{"compound": "Ag2MgGeS2Se2", "space_group": "Fmm2, orthorhombic", "method": "hybrid DFT (HSE06)", "formation energy [eV/atom]": -0.6}